Simulation summary

Task: estimate the r²SCAN+rVV10 result for EtSH adsorbed on GaN(10-10), with one F on each top Ga and one H on each top N (coverage 1.01 per nm², intact).
Answer: E_def(surface) 0.05 eV, ΔE_def of the adsorbate 0.02 eV, interaction term of the adsorption energy, with adsorbate and surface in their deformed geometries -0.82 eV and non-local dispersion part of the adsorption energy -0.29 eV

Q: What does HSE06 on r²SCAN geometries give for an O atom (bonded to 2 In and 2 Zn; 3.47 Å from the defect) at an O vacancy with one H 2.7 Å away (charge -1; as H on metal; the missing O was bonded to 1 In and 3 Zn; the metals nearest to the vacant site are In at 1.4 Å, Zn at 2.2 Å, Zn at 2.4 Å, Zn at 3.0 Å and In at 3.2 Å) in amorphous InGaZnO4 (a-InGaZnO4) (remark: such values missed their lab check; a learned potential made the glass; metals trap two of the electrons, and in HSE06 such forms are almost never as stable as charge +1; includes a lasting rearrangement of the glass)?
A: The ¹⁷O quadrupole coupling constant (C_Q) is 3.80 MHz.

Q: What does harmonic transition-state theory on r²SCAN+rVV10//rev-vdW-DF2 give for the reaction Al(acac)(CH3)* → Al(acac)* + CH3* on Pt(111) (acac: acetylacetonate) (remark: the same calculation in rev-vdW-DF2 missed its lab check on barriers)?
A: The log10 k_fwd (s⁻¹) at 200 °C is 11.1, the log10 k_fwd (s⁻¹) at 300 °C is 11.4, the log10 k_fwd (s⁻¹) at 400 °C is 11.6 and the log10 of the reverse rate constant in s⁻¹ at 300 °C, per site at unit coverages is 8.1.

Task: estimate the r2SCAN result for the recoil ejection of HfF from the surface of rearranged form of amorphous HfO2 with F, then modified (O replaced by 2 F: 1.7 per nm²) (kick along the outward normal to the group HfF as a whole, which has 5 Hf-O and 2 Hf-F bonds to the surface and whose Hf lies 3.35 Å below the highest atom, 1.19 nm² cell at 0 K) (remark: not checked against measurements; a learned potential made the glass).
Answer: neutral HfF removal energy at frozen geometry 20.42 eV

Task: estimate the PBE0-D3(BJ)/SMD//B3LYP-D4 with no outer waters result for the aqueous conversion of [La(C2HO4)(H2O)7]²⁺ (capped square antiprismatic, singlet, ligand bound by 2 carboxyl O, protonated at carboxyl O) to [La(C2HO4)(H2O)6]²⁺ (dodecahedral, singlet, ligand bound by 2 carboxyl O, protonated at carboxyl O) (balanced by liquid water; ligand, in any protonation state: oxalate) (remark: not checked against measurements).
Answer: standard Gibbs free energy change at 25 °C -5.4 kJ/mol

Task: estimate the rev-vdW-DF2 result for an ordered monolayer of the carboxylic acid C7HF5O2 (R-COOH → RCOO* + ½ H2, R = pentafluorophenyl) on clean silver (111) surface (2.78 molecules per nm², 1 per cell) (remark: not checked against measurements).
Answer: grafting energy per molecule from the vapour onto the ungrafted surface (favourable when negative) -0.60 eV, area-normalized reaction energy with respect to the uncoated substrate and the vapor (negative values favorable) -1.7 eV/nm² and WF of the uncoated surface 4.77 eV

Q: What does r²SCAN with half a core hole give for an O atom (neighbours Ga at 1.93 Å (which has 4 O), Zn at 1.94 Å (4 O), Ga at 2.00 Å (3 O), Zn at 2.07 Å (4 O); 1.7 Å from the defect) at an O vacancy (charge 0; the missing O was bonded to 2 Ga and 1 Zn; nearest metals Ga at 1.4 Å, Zn at 1.8 Å, Ga at 2.0 Å, Zn at 3.1 Å and Zn at 3.2 Å) in a-GaZnO (Ga:Zn = 1:1) (remark: such values missed their lab check; a learned potential made the glass)?
A: The O K-edge XAS onset shift vs. the same atom in the defect-free structure is 0.23 eV and the E_centroid(with defect) − E_centroid(without defect) for the same atom's O K-edge absorption is 0.36 eV.

Task: estimate the harmonic transition-state theory on rev-vdW-DF2 result for the reaction H2O* → OH* + H* on Ru(0001) precovered with 3.1 Me-amd per nm² (1.59 nm² cell, Me-amd: N,N'-dimethylacetamidinate) (remark: this method missed its lab check on clean surfaces' barriers).
Answer: log10 k_fwd (s⁻¹) at 200 °C 10.0, log10 k_fwd (s⁻¹) at 300 °C 10.5, log10 k_fwd (s⁻¹) at 400 °C 10.9 and log10 of the reverse rate constant in s⁻¹ at 300 °C, per site at unit coverages 4.9

Task: estimate the r²SCAN on r²SCAN+rVV10 geometries result for an O atom (in C3H9O5Si; bonded to 2 O) of the adsorbed product of the step O-SiMe(OMe)2* + O3 → O-Si(OMe)2(OOOMe)* (earlier: SiMe(OMe)3 binds at O-H and loses OMe as MeOH) on α-cristobalite SiO2(101) slab with single (Q3) silanols at a coverage of 4.9 nm⁻² (coverage 0.61 per nm²) (remark: the product may have lower forms; less sure, as electrons probably drifted into a level that the hole pulls down).
Answer: Q_Bader of O (final state, incl. core-hole charge) 0.01 e and screening electrons gained by the adsorbate with the core hole (Bader count, which overstates charge transfer) 0.09

Q: What does HSE06 on r²SCAN+rVV10 geometries give for layered hexagonal (held flat) Zn0.67Mg0.33O with La on 4.17% of the cation sites and compensating vacancies on 2.08% of the cation sites (stress-free, one quasi-random Zn29Mg16La2O48 cell) (remark: this method missed its lab check)?
A: The calculated energy band gap (counting any defect levels) is 3.23 eV.

Q: What does RPBE on rescaled r²SCAN geometries give for a freestanding NW (wire axis ∥ [110], D = 0.56 nm) of OsSi (osmium monosilicide) (Pm-3m) (8 atoms per repeat, as Os4Si4)?
A: The max. site magnetic moment is 0.52 μB, the minimum local magnetic moment (negative if antiparallel to the largest) is 0.00 μB and the sum of local magnetic moments per 8-atom cell is 1.94 μB.

Task: estimate the LAK + Landauer transport result for Cu substituting for Ni at the (111) twin boundary in MnP-type NiSi (0.88 solute atoms per nm²) (remark: the same calculation in r2SCAN missed its lab check on pure metals' clean boundaries; may not be converged).
Answer: ΔRA relative to the clean boundary -0.020 fΩ m², area-specific resistance 1.60 fΩ m², mean probability of electron backscattering at the interface 49.3 % and Landauer conductance per unit cross-sectional area 0.3076 ×10¹⁵ S/m²

Task: estimate the DD-PBE0 result for F on O's site in amorphous Ga-Zn oxide (Ga:Zn = 2:1) (at an O site originally bonded to Ga at 1.83 Å, Ga at 1.84 Å, Zn at 2.02 Å) (remark: a learned potential made the glass; not checked against measurements; one site in one model).
Answer: charge-state transition level (+1/-1) under the CBM -0.07 eV

Task: estimate the r²SCAN ΔSCF result for Mg on In's site next to Sn on In's site in zinc-blende InP (F-43m) (charge 0, atom: P with 1 Sn at 2.50 Å, 1 Mg at 2.55 Å and 2 In at 2.58 Å, 2.5 Å from the defect) (remark: such values missed their lab check, which had only other elements; one k-point can split like atoms by about 0.3 eV).
Answer: EB(P 2p) − EB(P 2p, perfect crystal) 0.06 eV, P 2p BE shift due to initial-state effects, relative to the perfect lattice -0.01 eV and final-state contribution to the P 2p core-level shift relative to the perfect crystal 0.07 eV

Q: What does binary-encounter-Bethe (BEB) theory on G0W0 levels//ωB97X-D3(BJ) give for gaseous InH2(NEt2) (name: (diethylamido)dihydridoindium) (remark: not checked against measurements)?
A: The Maxwellian EII rate coefficient at kT_e = 2 eV is 6.7e-16 m³/s, the Maxwellian EII rate coefficient at kT_e = 3 eV is 4.7e-15 m³/s, the Maxwellian EII rate coefficient at kT_e = 5 eV is 2.8e-14 m³/s and the Maxwellian EII rate coefficient at kT_e = 10 eV is 1.4e-13 m³/s.

Q: What does CCSD(T)//ωB97X-D3(BJ) give for the gas-phase dissociative electron attachment e⁻ + SeH(NHtBu) → Se(NHtBu)⁻ + H (remark: not checked against measurements)?
A: The reaction threshold energy from thermochemistry at 0 K is 1.30 eV.

Q: What does rev-vdW-DF2 give for RhCl3 adsorbed on the Rh(111) surface precovered with 9.9 × 10^14 O atoms/cm² (1.01 nm² cell) (remark: this method missed its lab check on clean surfaces; the layer rearranges into a higher form than its reference, and a lower one may exist; an adsorbed state may be short-lived; it may split as it lands; the search may have missed a lower arrangement of the layer)?
A: The change in E_ads with respect to the pristine surface (positive = less strongly bound) is 2.45 eV.

Q: What does r²SCAN+rVV10 give for the removal of one surface atom as AsH3(g) on initially bare GaAs(110), after adsorbing 17.7 H per nm² (1.35 nm² cell) (remark: not checked against measurements; a rebuilt layer, which a real surface needn't reach; an upper bound)?
A: The energy of removal at the most favourable site found, using surface ligands where any are needed is 0.23 eV.

Q: What does binary-encounter-Bethe (BEB) theory on G0W0 levels//ωB97X-D3(BJ) give for gaseous MoCl(NCMe) (name: (acetonitrile)chloromolybdenum) (remark: not checked against measurements; a ground state's spin is unsure)?
A: The Maxwellian EII rate coefficient at kT_e = 2 eV is 1.8e-15 m³/s, the Maxwellian EII rate coefficient at kT_e = 3 eV is 9.1e-15 m³/s, the Maxwellian EII rate coefficient at kT_e = 5 eV is 4.1e-14 m³/s and the Maxwellian EII rate coefficient at kT_e = 10 eV is 1.6e-13 m³/s.

Q: What does HSE06 on r²SCAN+rVV10 geometries give for polar orthorhombic (Pca21) ZrO2 with Al on 12.5% of the cation sites and compensating vacancies on 3.12% of the O sites, with the dopants filling adjacent cation planes in turn, normal to the polar phase's a axis (stress-free, Zr28Al4O62 cell, uniform polarization reversal with oxygen crossing the cation planes, through Pbcm) (remark: the polar phase is strongly distorted)?
A: The calculated energy band gap (at the transition state) is 4.32 eV.

Task: estimate the PBEsol on HSE06 geometries result for Se on O's site in beta-Ga2O3 (C2/m) (charge +3, spin 1/2, on the O site with 3 Ga at a mean 1.91 Å, about C1 symmetry, nucleus: Se with 1 O at 1.78 Å and 3 Ga at 2.51 to 2.89 Å, part of the defect and with the most spin) (remark: this charge is never the stable one; the isotropic part lacks core polarization; in a test radical the isotropic part was over 25% off the all-electron value).
Answer: Fermi contact hyperfine parameter a of ⁷⁷Se 18.8 MHz and ⁷⁷Se dipolar hyperfine constant T (A∥ = A_iso + 2T) 308 MHz

Task: estimate the PW6B95-D3(BJ)//ωB97X-D3(BJ) result for the exchange reaction Si(CH3)(OCH3)3(g) + Al(CH3)3(g) → Si(CH3)2(OCH3)2(g) + Al(CH3O)(CH3)2(g) (remark: not checked against measurements).
Answer: enthalpy of activation at 298 K (singlet pathway, from separated reactants) 20.4 kJ/mol

Task: estimate the r²SCAN+rVV10 result for the antipolar Pbca phase of Hf0.5Zr0.5O2 with Sr substituted on 6.25% of the cation sites and 3.12% of the O sites vacant for charge compensation (clamped to the polar phase's (111) plane at 0% biaxial strain, in its own lowest orientation, one quasi-random Hf15Zr15Sr2O62 cell).
Answer: crystal volume per cation-sublattice site 33.88 Å3 and half the trace of the in-plane stress tensor (tensile positive) 0.9 GPa

Task: estimate the HISS result for N on O's site near the interface of Al2O3 on Al0.25Ga0.75N(0001) (1.0 Å into the amorphous Al2O3 from interface 1, the Ga face, (0001), of Al0.25Ga0.75N against Al2O3, at a site bonded to 2 Al + 1 Ga) (remark: one site in one model; the same calculation in HSE06 missed its lab check).
Answer: ε(0/-1) − E_VBM, Al0.25Ga0.75N 2.99 eV

Task: estimate the DD-PBE0 on HSE06 geometries result for Zr on Al's site next to Zr on Al's site in wurtzite AlN (P63mc) (charge -1, spin 1/2, about Cs symmetry, nucleus: Al with 4 N at 1.83 to 1.90 Å, 3.25 Å from the atom with the most spin, mean of 2 alike) (remark: the isotropic part lacks core polarization).
Answer: isotropic component of the aluminum-27 hyperfine interaction 19.3 MHz and ²⁷Al anisotropic hyperfine constant b (A∥ = a + 2b) 1.17 MHz

Q: What does HSE06 at r²SCAN's lattice give for a carbon–carbon defect pair (C_i–C_i) in diamond (carbon) (charge 0, C1 symmetry, local vibrational mode: the highest of 5 found about its light atoms) (remark: the defect has a further local mode, which wasn't calculated)?
A: The wave number within the harmonic approximation is 2017 cm⁻¹.

Task: estimate the r²SCAN on r²SCAN+rVV10 geometries result for an F atom (bonded to C; F-C 1.39 Å; one of 3 alike) of intact adsorbed hexafluorobutadiene on clean β-Si3N4(0001) slab (coverage 0.67 per nm²) (remark: the surface is metastable, as it has a lower form; at best metastable, as a reacted form is lower).
Answer: net Bader charge of the fluorine atom in the ground state -0.67 e, Q_Bader of F (final state, incl. core-hole charge) 0.04 e, screening electrons gained by the adsorbate with the core hole (Bader count, which overstates charge transfer) 0.26 and max–min spread in initial-state F 1s chemical shifts among like atoms 0.23 eV

Task: estimate the HSE06 result for Cd on Ge's site in Ge4Se3S (P-1) (an ordered alloy, on the 2i site with 1 S + 2 Se neighbours at a mean 2.53 Å) (remark: a charge may not be stable; a further charge may be stable).
Answer: upper limit of the stable charge-state range 0.00 e and lowest stable net charge -2 e

Q: What does HSE06 give for silver replacing indium (Ag_In) in bixbyite indium(III) oxide (on the In site with 6 O neighbours at a mean 2.19 Å, net spin 1 μB at charge +1 and 0 μB at charge 0, in a metastable form at charge +1) (remark: the host also self-traps holes; such barriers missed their lab check, and real ones can be far lower)?
A: The activation barrier for capture of a hole at charge 0, Marcus model is 0.00 eV.

Task: estimate the HISS result for nitrogen substituting for oxygen near the interface of amorphous HfO2 on amorphous InGaZn4O7 (0.5 Å into the amorphous InGaZn4O7 from interface 1) (remark: one site in one model; a metastable level in HSE06; the defect moves or rebonds away from this site; the same calculation in HSE06 missed its lab check).
Answer: +4/+3 CTL referenced to the VBM of amorphous InGaZn4O7 1.71 eV

Q: What does HSE06 give for a germanium–zinc defect pair (Ge_Al–Zn_Al) in sapphire (aluminum oxide) (charge -1, spin 1/2, about C3 symmetry, nucleus: Al with 6 O at 1.83 to 2.00 Å, 3.46 Å from the atom with the most spin, mean of 3 alike) (remark: this charge is never the stable one)?
A: The ²⁷Al CQ is 2.28 MHz, the ηQ is 0.56, the atomic spin population (Voronoi partitioning) is 0.003 electrons, the s-orbital spin population in the atom's PAW sphere is 0.001 electrons, the PAW-sphere p spin population of the atom is 0.001 electrons and the integrated d spin density inside the atomic PAW sphere is 0.001 electrons.

Task: estimate the r2SCAN result for N at the Σ19 (331)[1-10] symmetric tilt grain boundary in fcc Cu (one solute atom per 1.11 nm²) (remark: not checked against measurements).
Answer: free-surface segregation energy from an interstitial site in bulk Cu (negative if bound), solute left where the cleavage finds it -1.04 eV